Experimentally, unstrained B (β-rhombohedral, R-3m) has a hole mass of 1.8 m_e. r2SCAN meta-GGA predicts that α-rhombohedral B (-2.4% biaxial strain in the (10-10) plane, other dimensions held) has a reciprocal of the direction-averaged inverse hole effective mass of 0.249 mₑ.
DFT (PBEsol) gives ordered AlSb<sub>0.75</sub>P<sub>0.25</sub> in P-43m, #215 (+3% uniaxial strain along [111]) a reciprocal of the direction-averaged inverse hole effective mass of 0.189 mₑ, an elastic strain energy of 7.328 meV/atom and a uniaxial stress σ (positive in tension) of 2.959 GPa.
PBE+SOC predicts that NaI in Fm-3m has a reciprocal of the direction-averaged inverse hole effective mass of 0.705 mₑ.
DFT (PBEsol) gives ordered Ba<sub>0.5</sub>Ca<sub>0.5</sub>HfO<sub>3</sub> in Imm2, #44 (remark: doubtful) a reciprocal of the direction-averaged inverse hole effective mass of 0.965 mₑ.
MS2 gives Zr<sub>3</sub>Si<sub>5</sub>C<sub>8</sub> in P-4, #81 a reciprocal of the direction-averaged inverse hole effective mass of 0.845 mₑ.
r²SCAN+D3(BJ) gives SnZnO<sub>2</sub> in P4mm, #99 (remark: doubtful) a reciprocal of the direction-averaged inverse hole effective mass of 1.645 mₑ.
DFT (PBE) gives Lu<sub>3</sub>CuS<sub>3</sub>Te<sub>2</sub> in P-62m, #189 a reciprocal of the direction-averaged inverse hole effective mass of 0.664 mₑ.
DFT (PBEsol) gives Al2AsSb in R3m a reciprocal of the direction-averaged inverse hole effective mass of 0.167 mₑ.